We ran r2SCAN+rVV10 on TlAgTe [P2_13, #198] and found that its calculated smallest valence-to-conduction band separation at the same k-point is 1.50 eV.